First-principles data

RPBE gives SiC (silicon carbide) (F4̄3m, cubic) (tensile loading in the [210] direction, uniaxial stress state) (remark: the same calculation in r2SCAN missed its lab check) a theoretical tensile strength, taken at the first true-stress peak of 54.7 GPa.

RPBE predicts that the (112̄1)[11̄00] symmetric tilt grain boundary in hcp Ru (tension normal to the boundary at 0 K, lateral lattice fixed, 40-site bicrystal, minimum width 4.7 Å, boundary spacing 13 Å, 450 eV cutoff) (remark: not checked against measurements; usually a few % past an instability) has a maximum normal stress in a first-principles tensile test of 31.2 GPa.

RPBE gives an ordered alloy with rhodium at a site fraction x = 1/16 on the molybdenum sublattice of Mo (molybdenum) (Im3̄m, cubic) (neutral Mo₁₅Rh supercell, space group Pm-3m, uniaxial tension along [100], transverse stresses relaxed) (remark: not checked against measurements; earlier instabilities weren't tested) a theoretical tensile strength, taken at the first true-stress peak of 21.3 GPa, a critical engineering strain ε_c at peak tensile stress of 11.2 % and an ideal tensile strength change (σ_alloy − σ_host)/σ_host of -22.3 %.